Calculated properties

With PBEsol, we obtain for Ca2RbCsP2 [No. 99] an ε(0) of 13.1. With HSE06, we obtain for CdHg4Se3Te2 [Imm2] (-0.8% biaxial strain in the (001) plane) an atomic volume of 31.5 Å3/atom. With rigid-ion Morse (force field), we obtain for tetragonal rutile tin dioxide (under +1.5% shear between [100] and [001]) an E(ε) − E(0) of 1.054 meV per atom and a stress in shear of 1.880 GPa. With rigid-ion Morse (force field), we obtain for K2NiF4-type dicalcium silicate [No. 139] (under +1.5% shear between [001] and [100]) (remark: without LO-TO splitting) a highest optical phonon frequency at Γ of 844 cm^-1. Calculations on Ag2Rb3I5 [No. 71] with r2SCAN yield a density of 4.603 g/cm³, an avg. NN distance r_NN of 3.219 Å, a unit-cell parameter a of 4.593 Å, a lattice parameter b of 6.348 Å and an average distance from the Ag site to its 5 nearest neighbors of 2.991 Å. With LDA, we obtain for SnPbSe2 [No. 160] (remark: without LO-TO splitting) a highest optical phonon frequency at Γ of 165 cm^-1. With PBEsol, we obtain for BiLaRb2Te4 [No. 10] (at the lattice parameters of Cs2LaBiTe4) a minimum optical phonon frequency ω_min at the Γ point (imaginary modes negative) of 31.76 cm^-1, an orientationally averaged electronic relative permittivity ε_r,∞ of 7.990 and an orientationally averaged refractive index in the long-wavelength limit of 2.827. Calculations on 1T-vanadium diselenide [No. 164] with BEEF-vdW (remark: doubtful: it relaxed to a cell whose proportions differ from the given one's by over 8%) yield an electronic density of states near the Fermi level (within about 0.2 eV) of 0.496 states/eV per atom, a mean magnitude of the group velocity on the Fermi surface of 2.783 10⁵ m/s, a spin polarisation of the electronic states near the Fermi level of 6.22 % and a maximum site-projected spin moment of 0.895 μB. With r2SCAN, we obtain for Lu2GeMoO8 [I-4] (remark: doubtful) a m_h* (harmonic average over directions) of 4.092 m0. Calculations on zinc-blende CdTe [F-43m] (+1% uniaxial strain along [111], other dimensions held) with PBEsol yield an E(ε) − E(0) of 0.696 meV per atom and a tension-positive uniaxial stress of 0.673 GPa. Calculations on Au2In [I4/mmm] (on the lattice of Au2Al) with PBEsol yield an avg. NN distance r_NN of 2.759 Å and an average distance from the In site to its 14 nearest neighbors of 2.945 Å. With HISS, we obtain for MoTa2B4 [No. 71] a computed energy band gap of 0.00 eV. Calculations on Hf4N3 [I4/mmm] with PBEsol yield an electronic density of states near the Fermi level (within about 0.2 eV) of 0.436 states/eV per atom. With DD-r2SCANH, we obtain for CdSr2Se2F2 [No. 115] a computed minimum vertical band gap of 3.833 eV. Calculations on MoPt2-type Ni2V (uniaxial strain ε = +3% along [001]) with r2SCAN yield a minimum optical phonon frequency ω_min at the Γ point (imaginary modes negative) of 195.5 cm^-1. With r2SCAN+D3(BJ), we obtain for W2S3Te [P3m1] (+1% uniaxial strain along [11-20]) a minimum optical phonon frequency ω_min at the Γ point (imaginary modes negative) of 24.63 cm^-1. With PBEsol, we obtain for TiV2Si2C5 [P3m1] a C33 of 376.8 GPa, a C44 of 41.43 GPa, a VRH Poisson's ratio of 0.336, a longitudinal wave velocity of the polycrystalline aggregate of 8.831 km s⁻¹, a polycrystalline shear wave velocity of 4.392 km s⁻¹ and an elastic Debye temperature θ_D of 656.8 K. Calculations on Bi3SbS3Te3 [No. 6] with TASK yield a computed energy band gap of 1.04 eV. Calculations on Cd5S2Se2Te [No. 44] with HSE06 yield a computed minimum vertical band gap of 1.360 eV. Calculations on MnZn2CoSe4 [P-42m] with PBEsol (remark: doubtful) yield an atomic volume of 21.2 Å3/atom. With PBEsol+D3, we obtain for HgCs2SiSe4 [No. 121] an atomic volume of 30.2 Å3/atom. Calculations on SnCuNi2 [No. 139] (+2% (001) biaxial strain) with r2SCAN yield a minimum optical phonon frequency ω_min at the Γ point (imaginary modes negative) of 151.7 cm^-1. With HSE06, we obtain for NiV [No. 10] (remark: doubtful: the cells may differ in a second way, such as a distortion that only some of them made, so their differences needn't come from the stated change) an electronic density of states near the Fermi level (within about 0.4 eV) of 0.591 states/eV per atom and a maximum zone-centre vibrational frequency of the computational cell of 290.4 cm^-1. With LDA, we obtain for titanium monosulfide [No. 194] (-1.6% (10-10) biaxial strain) a minimum optical phonon frequency ω_min at the Γ point (imaginary modes negative) of 269.2 cm^-1.